Computed values

We ran HSE06 on r²SCAN geometries on an In atom (bonded to 6 O at 2.15 to 2.28 Å) in amorphous In-Ga-Zn oxide (In:Ga:Zn = 3:1:1) (defect-free, quenched sample 6) (remark: such values missed their lab check, which had only other elements; a learned potential made the glass) and found that its quadrupole coupling C_Q of ¹¹⁵In is -111 MHz.
When the point defect Ni_La in hexagonal La2O3 (P-3m1, No. 164) (total magnetic moment 1 μB for q = -2 and 0 μB for q = -3) is calculated with DD-r²SCAN (remark: it has rearranged away from the named sites; a lower electronic state was found; the carrier changes its orbital on the way; the host also self-traps holes; such barriers missed their lab check, and real ones can be far lower), the Marcus capture barrier (hole capture at charge -3) is 2.49 eV.
We ran r²SCAN+rVV10 on the etch step (*CH2)SiF3 + HF(g) + NH3(g) → *CH3 + NH3(g) + SiF4(g) (HF breaking the last Si-C back bond, with NH3 as the proton's relay) on α-cristobalite SiO2(101) surface with 4.9 single silanols/nm² (lateral cell size: 1.63 nm²) (remark: not checked against measurements) and found that its reaction energy (from the separated reactants to the separated products) is -1.02 eV, its reaction energy (from the separated reactants to the separated products, at the best site found) is -1.07 eV, its reaction energy (from the separated reactants to the adsorbed products, before desorption) is -1.74 eV and its desorption energy of both gaseous products is 0.72 eV.
When an O atom (bonded to 4 Zn; 3.18 Å from the defect) at an O vacancy (charge +2; the missing O was bonded to 2 In and 2 Zn; nearest metals Zn at 2.1 Å, Zn at 2.3 Å, In at 2.4 Å, In at 2.4 Å and Zn at 2.8 Å) in amorphous oxide of In and Zn in the atomic ratio 1:2 is calculated with HSE06 on r²SCAN geometries (remark: such values missed their lab check; a learned potential made the glass; includes a lasting rearrangement of the glass), the quadrupole coupling C_Q of ¹⁷O is 2.27 MHz.
We ran r²SCAN on HSE06 geometries on the (O_i + P_Ge) complex in zinc-blende SiGe (F-43m, No. 216) (an ordered alloy, charge 0, spin 1/2, about Cs symmetry, nucleus: O with 1 P at 1.59 Å and 1 Si at 1.64 Å, part of the defect, 1.59 Å from the atom with the most spin) (remark: this charge is never the stable one; probably depends on the cell's size; sensitive to the k-mesh) and found that its quadrupole coupling eQVzz/h of ¹⁷O is -7.75 MHz and its net spin on the atom (in its Voronoi cell) is 0.026 electrons.
When gaseous GaCl(NMe2) (name: chloro(dimethylamido)gallium) is calculated with G0W0@ωB97X-D3(BJ)//ωB97X-D3(BJ) (remark: not checked against measurements), the binding energy of occupied level 7 (counted from the highest, with levels of like energy grouped) is 13.4 eV, the binding energy of occupied level 8 (counted from the highest, with levels of like energy grouped) is 13.7 eV, the binding energy of occupied level 9 (counted from the highest, with levels of like energy grouped) is 14.1 eV, the binding energy of occupied level 10 (counted from the highest, with levels of like energy grouped) is 14.2 eV, the binding energy of occupied level 11 (counted from the highest, with levels of like energy grouped) is 15.4 eV and the binding energy of occupied level 12 (counted from the highest, with levels of like energy grouped) is 15.7 eV.
When the reaction HfH(cyclo[CCHCHCHCH])Cl* → HfH(cyclo[CCHCHCHCH])* + Cl* on Hf/N-terminated HfN(100) is calculated with RPBE//rev-vdW-DF2, the activation barrier from the adsorbed reactant is 1.04 eV.
We ran DFT-r2SCAN on a Ga atom (bonded to 4 O; 2.30 Å from the defect) at interstitial H (charge -1; as a hydroxyl; nearest metals Ga at 2.3 Å, Zn at 2.4 Å, Ga at 2.6 Å, Ga at 2.7 Å and Zn at 2.8 Å) in amorphous oxide of Ga and Zn in the atomic ratio 1:2 (remark: such values missed their lab check; a learned potential made the glass; it may ionize in a larger cell; metals trap two of the electrons, and in HSE06 such forms are almost never as stable as charge +1) and found that its quadrupole coupling C_Q of ⁷¹Ga is 10.2 MHz and its field-gradient asymmetry η is 0.82.